Calculated properties

## thermal ALD of Ir on Ir(111) from Ir(CH2CHCH2)3, then (CH3)3CNH2, doses: 10 Pa for 2 s then 100 Pa for 10 s, with 5 s purges
a mean-field microkinetic model on optB88-vdW//rev-vdW-DF2 (worse than guessing on published processes) results
remark: this model missed its lab check; the precursor already loosens a ligand as it lands; the model has no sink for the precursor's carbon, so any that stays limits growth; no growth of Ir, with solid C favoured; that may be false, as this functional puts deposition too far uphill
net Ir growth per cycle (300 °C): 0.026 atoms/nm²

## isolated neutral Cs–Ta atom pair, ΔE = E_pair − ΣE_atom, lowest electronic state identified
scalar-relativistic PBE0 results
remark: not checked against measurements; lacks spin-orbit coupling, which matters here
interaction energy (1.2 Å apart): 139.1 eV
interaction energy (1.3 Å apart): 94.71 eV
interaction energy (1.4 Å apart): 64.17 eV
interaction energy (1.5 Å apart): 43.24 eV
interaction energy (1.6 Å apart): 29.15 eV
interaction energy (1.8 Å apart): 13.05 eV